Computed values

| Compound | Symmetry | Functional | Remark | Mixing enthalpy with respect to R$\bar{3}$m InBiS$_2$ and R$\bar{3}$m InSbS$_2$ [meV atom⁻¹] |
|---|---|---|---|---|
| BiIn$_4$S$_8$Sb$_3$ | R$\bar{3}$m | r²SCAN | doubtful: the cell and its end members may not have kept one structure | -1.095 |